Mg5Pt4Zn4 (P-1) | AM05 | density of states within about 0.4 eV of the Fermi level 0.290 states/eV per atom
Sr4Pd4Au4As4Bi3Sb (I4mm) | HSE06 | density of states within about 0.4 eV of the Fermi level 0.353 states/eV per atom | energy of mixing from SrPdAuAsSb and SrPdAuAsBi in the P4/nmm structure -2.763 meV/atom